wurtzite AlN in P63mc, B on Al's site next to Mg on Al's site, charge 0, spin 1/2, about Cs symmetry, nucleus: Mg with 4 N at 2.02 to 2.12 Å, part of the defect, 3.08 Å from the atom with the most spin
functional: DD-PBE0 on HSE06 geometries
CQ(²⁵Mg): -5.62 MHz
integrated spin magnetization in the atom's Voronoi volume: 0.000 electrons

α-cristobalite SiO2(101) with 4.9 single silanols per nm², reaction O-ZnCl* + H2O → O-Zn(OH)* + HCl (co-reactant's ligand exchange; following O-H* + ZnCl2 → O-ZnCl* + HCl; the grafted Zn is bonded to one O and one OH of the surface), 1.63 nm² cell
functional: RPBE//r2SCAN+rVV10
remark: not checked against measurements
adsorption energy E_ads of the reactant (negative = exothermic): -0.57 eV
E(separated products) − E(separated reactants): 0.86 eV
overall reaction energy at the most favourable site found (isolated reactants → isolated products): 0.72 eV
energy of the adsorbed products relative to the separated reactants, prior to desorption: 0.78 eV
desorption energy of the gas-phase product: 0.08 eV

aqueous-phase Ge–O bond scission in the cluster model Ge(GeH3)2(OH)–OGeH3 of native GeOx, etchant H3PO4, plus 3 explicit H2O, etchant conc. 1 M, proceeding associatively
functional: PBE0-D3(BJ)/SMD//B3LYP-D4
remark: this method missed its lab check
Gibbs free energy of the reactant complex relative to the separated reactants at 25 °C: -3.2 kJ/mol
first transition-state free energy with respect to infinitely separated reactants (germanium–oxygen bond formation and hydrogen transfer, 25 °C): 36.5 kJ/mol
free-energy difference at 25 °C (first intermediate, an adduct, minus separated reactants): 19.0 kJ/mol
G_rel of the 2nd TS (H transfer, 25 °C, reference: reactants at infinite separation): 33.7 kJ/mol
Gibbs free energy change from the separated reactants to the second intermediate, an adduct, at 25 °C: 33.3 kJ/mol
Gibbs free energy of the third transition state (Ge–O cleavage with 2 H transfers) relative to the separated reactants at 25 °C: 24.3 kJ/mol

hexagonal GeO2, Al_{Ge}, charge 0, spin 1/2, about C1 symmetry, nucleus: O with 1 Al at 1.70 Å and 1 Ge at 1.71 Å, 2.77 Å from the atom with the most spin
functional: HSE06
remark: HSE06, which gave the structure, may spread the hole too far
isotropic hyperfine interaction with the oxygen-17 nucleus: -1.58 MHz
A_dip(¹⁷O) (A∥ = A_iso + 2A_dip): -6.63 MHz
¹⁷O NQCC: -5.95 MHz
quadrupolar asymmetry parameter ηQ: 0.33
integrated spin magnetization in the atom's Voronoi volume: 0.037 electrons
net s-electron spin within the atom's projector augmented-wave sphere: 0.001 electrons

(111)-oriented BaTiO3/BaZrO3 perovskite superlattice, 2 and 2 cation planes in turn, stress-free, space group Cm, pseudocubic axes a ≤ b ≤ c
functional: PBEsol on r2SCAN+rVV10 geometries
remark: this method missed its lab check
aa component of the electronic dielectric tensor: 5.64
ε^∞_bb: 5.64
optical dielectric constant along the c axis: 5.58

zinc-blende ZnS in F-43m, P on Zn's site
functional: HSE06
remark: the host's gap may be too narrow
(+3/+1) thermodynamic transition level above the valence band edge: 0.90 eV
(+3/+1) thermodynamic transition level below the conduction band edge: 2.48 eV
(+1/0) thermodynamic transition level above the valence band edge: 1.91 eV
(+1/0) thermodynamic transition level below the conduction band edge: 1.47 eV
(0/-1) thermodynamic transition level above the valence band edge: 2.61 eV
(0/-1) thermodynamic transition level below the conduction band edge: 0.77 eV
experimental value: ZnS (phase not stated): defect level above the valence band 550 meV (for P, acceptor)

N2H4 adsorbed on Rh(211) precovered with 2.8 CH2CHCH2 per nm², 1.07 nm² cell
functional: rev-vdW-DF2
remark: this method missed its lab check on clean surfaces
adsorption energy (negative values indicate binding): -1.30 eV
weakening of adsorption relative to the clean surface (positive if weaker): 0.49 eV

an O vacancy with added 2 F near the interface of amorphous HfO2 on amorphous InGaZnO4, 5.7 Å into the amorphous HfO2 from interface 1
functional: r2SCAN
remark: one site in one model; a lower structure may be missing; includes a wider rearrangement of the stack; not checked against measurements
energy released on binding 2 free F atoms at constant charge +2: 6.29 eV
binding energy of 2 F relative to free atoms (positive = bound), with the Fermi level at the valence band maximum of amorphous InGaZnO4: 6.29 eV

amorphous GaZnO_x (Ga/Zn = 1/1), O atom (neighbours Ga at 1.88 Å (which has 4 O), Ga at 1.88 Å (4 O), Ga at 1.97 Å (5 O)), defect-free quenched configuration #5, spectral broadening 1 eV, measured ZnO peak used as the energy calibration standard
functional: r2SCAN with a full core hole
remark: not checked against measurements; a learned potential made the glass
O K-edge σ_abs at peak 1 of 2: 1.49 Mb
O K-edge XAS intensity at the top of peak 2 of 2 (as a cross section): 0.39 Mb

initially bare α-Al2O3(1-102), after replacing 6.6 O per nm² by S, reaction O(surface) + H2S(g) → S(surface) + H2O(g), cell area 1.22 nm²
functional: RPBE//r2SCAN+rVV10
remark: not checked against measurements; a rebuilt layer, which a real surface needn't reach
mean energy change of the reaction on going from zero to this coverage: 0.40 eV
average reaction energy from 4.1 per nm² to this coverage: -0.04 eV

gas-phase dissociative electron ionization of NbCl5(py) with loss of Cl⁺, leaving neutral NbCl4(py) and 2 outgoing electrons, py: pyridine
functional: B2GP-PLYP-D3(BJ)//ωB97X-D3(BJ)
remark: not checked against measurements
thermochemical threshold at 0 K: 15.98 eV

CHOH adsorbed on Mo(321) precovered with 1.8 acac per nm², 1.67 nm² cell, acac: acetylacetonate
functional: rev-vdW-DF2
remark: the layer has a lower arrangement that the search missed
adsorbate net charge from Bader charge analysis: -0.71 e
adsorption-induced work function change: 0.09 eV
highest harmonic vibrational frequency of the adsorbate: 3324 cm-1

amorphous InGaO_x (In/Ga = 1/5), Ga atom (bonded to 4 O; 3.16 Å from the defect) at an O vacancy (charge 0; the missing O was bonded to 2 In and 2 Ga; nearest metals Ga at 1.0 Å, Ga at 2.2 Å, In at 2.2 Å, In at 2.8 Å and Ga at 3.2 Å)
functional: r2SCAN
remark: such values missed their lab check; a learned potential made the glass
gallium-71 quadrupolar coupling C_Q: 26.6 MHz
ηQ: 0.62

bare TiN(100) modified by 3:1 F-for-N replacement (2.8/nm²), recoil ejection of F from the surface, T = 0 K, cell area A = 0.71 nm², outward recoil ⊥ surface, F bound to 4 substrate Ti atoms, height −2.13 Å relative to the topmost atom
functional: r2SCAN molecular dynamics
remark: not checked against measurements; the fragment may still share charge with the slab where its flight was stopped
estimated final outward KE of ejected F following a recoil of 7.93 eV: 0.40 eV

RuSi in No. 221, vacancy-mediated Sc diffusion, substitutional on the Si site, paired with V_Si
functional: r2SCAN
remark: not checked against measurements; activation energies built on it missed their lab check
migration barrier in all three dimensions: 3.44 eV
highest saddle-point energy for solute jumps, relative to the most stable solute–vacancy pair: 3.44 eV

non-crystalline HfO2 layer over a non-crystalline InGa3Zn2O8 underlayer, O atom (bonded to 1 H at 0.98 Å and 2 Hf at 2.22 to 2.40 Å; bonded to the added H; 0.7 Å into the amorphous InGa3Zn2O8 from the interface) at interstitial H (charge +1; 0.9 Å into the amorphous InGa3Zn2O8 from the interface) in a stack
functional: r2SCAN ΔSCF on HSE06 geometries
remark: atoms' shifts narrowly missed their lab check; one small model of the interface
O 1s core-level shift with respect to the mean binding energy in the interior of a-InGa3Zn2O8 without the defect: 0.68 eV

SiC in No. 216, interstitial C at the core of the 90° Shockley partial dislocation with Si core atoms, Burgers vector 1/6⟨112⟩, line along ⟨110⟩, glide plane (111), core structure: glide set, with the double-period reconstruction, one defect per 12.3 Å of line
functional: r2SCAN
distance from the dislocation core center to the most stable site, q = +1: 0.3 Å
Voronoi excess volume, before segregation, of its most favourable core site at charge +1: 5.4 %

oxygen-doped 2H-MoTe2 (P63/mmc) at a doping level of 5.4×10²⁰ atoms/cm³ (2.08% Te-site substitution), layered bulk crystal, periodic neutral dopants, pristine r2SCAN+rVV10 cell, no SOC
functional: LAK on r2SCAN+rVV10 geometries
remark: not checked against measurements
shift of the lowest split CBM level upon doping: 0.018 eV
CB-edge spectral weight in the lowest split level: 66 %
energy shift on doping of the second-lowest component of the split conduction band minimum: 0.091 eV
spectral weight of the second-lowest CBM-derived level: 27 %

surface reaction CF3C(O)2CC(CF3)O_ads → CF3C(O)CC(CF3)O_ads + O_ads on single-crystal Ir(100)
functional: rev-vdW-DF2
breaking C-O bond distance at the TS: 2.51 Å
transition-state imaginary-mode wavenumber with immobile slab atoms, sign dropped: 81 cm-1
net Bader charge on the adsorbate in the activated complex: -1.68 e
ΔZPE‡ (forward): -0.04 eV

Sn(NMe2)4 adsorbed on bare GaAs(110), molecular adsorption, coverage 0.74 nm⁻²
functional: rev-vdW-DF2//r2SCAN+rVV10
remark: the same calculation in r2SCAN+rVV10 missed its lab check; partly dissociated, with a bond stretched by over 18%
E_ads (negative for stable adsorption): -1.81 eV

(0001) surface of β-Si3N4 with 6.0 F/nm² and 6.0 NH/nm², Cl atom (bonded to Ta; Cl-Ta 2.30 Å; one of 4 alike) of intact adsorbed TaCl5, at a coverage of 0.67/nm²
functional: PBEsol ΔSCF on r2SCAN+rVV10 geometries
remark: its lab check passed, but had no case like this
Cl 2p3/2 binding energy (referenced to the vacuum level of the adsorbate-free surface, calibrated to one measured line): 204.56 eV

amorphous Ga2O3, O atom (bonded to 3 Ga; 3.58 Å from the defect) at an O vacancy (charge +2; the missing O was bonded to 3 Ga; nearest metals Ga at 2.2 Å, Ga at 2.5 Å, Ga at 2.5 Å, Ga at 3.0 Å and Ga at 3.6 Å)
functional: r2SCAN
remark: such values missed their lab check; a learned potential made the glass
C_Q (e²qQ/h) of ¹⁷O: 4.46 MHz
ηQ: 0.68

amorphous InGaZnO4 with 6.9×10¹⁴ OH/cm², reaction O-SnBr3* + H2O → O-SnBr2(OH)* + HBr (co-reactant's ligand exchange; following O-H* + SnBr4 → O-SnBr3* + HBr; the grafted Sn is bonded to three O of the surface), surface supercell of 1.16 nm²
functional: RPBE//r2SCAN+rVV10
remark: not checked against measurements; one patch of a glass that a learned potential made; other bonds change too
energy of reaction between isolated reactants and isolated products: 0.78 eV
ΔE_rxn from the separated reactants to the adsorbed products, prior to desorption: 0.68 eV
desorption energy of the gaseous product: 0.09 eV

bilayer of GaSe-type In2SSe (S-In-In-Se from the bottom) sliding from AbbA BaaB to AbbA CbbC stacking, stacking notation starts at the bottom, capitals mark anions
functional: LDA
remark: not checked against measurements
peak interlayer shear stress (out of AbbA CbbC stacking): 409 MPa